When orthorhombic Cd2ZnS2Se (space group Imm2, orthorhombic) (-2.4% isotropic strain within the (010) plane) is calculated with DFT-PBE, the minimum optical phonon frequency ω_min at the Γ point (imaginary modes negative) is 45.49 1/cm.
We ran DFT-PBE on CdZrCSe (space group P3m1) (-1% uniaxial strain along [0001]) and found that its minimum optical phonon frequency ω_min at the Γ point (imaginary modes negative) is 73.43 1/cm.
We ran PET-OMat-S (machine-learned potential) on orthorhombic Ba2FeVO6 (space group Pmm2, orthorhombic) and found that its minimum optical phonon frequency ω_min at the Γ point (imaginary modes negative) is -336.9 1/cm.
We ran PBE+D3(BJ) on rhombohedral Zn2PBr (space group R3m, rhombohedral) (+1% isotropic strain within the (0001) plane) and found that its minimum optical phonon frequency ω_min at the Γ point (imaginary modes negative) is 49.25 1/cm.
When matlockite-type BaFCl (space group P4/nmm, tetragonal) is calculated with DFT-PBE, the minimum optical phonon frequency ω_min at the Γ point (imaginary modes negative) is 80.84 1/cm.
We ran vdW-DF on orthorhombic HfSnO4 (space group Cmmm, orthorhombic) and found that its minimum optical phonon frequency ω_min at the Γ point (imaginary modes negative) is 111.6 1/cm.
When orthorhombic CdZnSe2 (space group Pmc2_1, orthorhombic) (lattice fixed to that of CdZnS2) is calculated with DFT-PBE, the minimum optical phonon frequency ω_min at the Γ point (imaginary modes negative) is -28.50 1/cm.
We ran DFT (LDA) on hexagonal ZnTe (space group P6_3mc, hexagonal) and found that its minimum optical phonon frequency ω_min at the Γ point (imaginary modes negative) is 40.13 1/cm.
When tetragonal YSc2InN4 (space group I4/mmm, tetragonal) is calculated with PET-MAD-S 1.6+D3(BJ) (machine-learned potential), the minimum optical phonon frequency ω_min at the Γ point (imaginary modes negative) is 165.3 1/cm.
We ran GFN1-xTB (tight binding) on ReNb3S4Se4 (space group P3m1) and found that its minimum optical phonon frequency ω_min at the Γ point (imaginary modes negative) is -34.58 1/cm.
When trigonal HfWN2 (space group P-3m1, trigonal) is calculated with DFT-PBEsol, the minimum optical phonon frequency ω_min at the Γ point (imaginary modes negative) is 135.7 1/cm.
We ran DFT-PBEsol on rhombohedral Nb2CSi (space group R-3m, rhombohedral) and found that its minimum optical phonon frequency ω_min at the Γ point (imaginary modes negative) is 162.1 1/cm.
We ran PET-OMat-S (machine-learned potential) on orthorhombic IrCo2Ni (space group Pmm2, orthorhombic) and found that its minimum optical phonon frequency ω_min at the Γ point (imaginary modes negative) is 119.4 1/cm.
We ran DFT-PBE on B20 CoGe (space group P213) (at 15 GPa) and found that its minimum optical phonon frequency ω_min at the Γ point (imaginary modes negative) is 152.8 1/cm.
When PbGe2Te2Se (space group P1) is calculated with PET-OMat-S (machine-learned potential), the minimum optical phonon frequency ω_min at the Γ point (imaginary modes negative) is 39.99 1/cm.
When SnHgS2 (space group P4/mmm) is calculated with vdW-DF-C09, the minimum optical phonon frequency ω_min at the Γ point (imaginary modes negative) is 42.35 1/cm.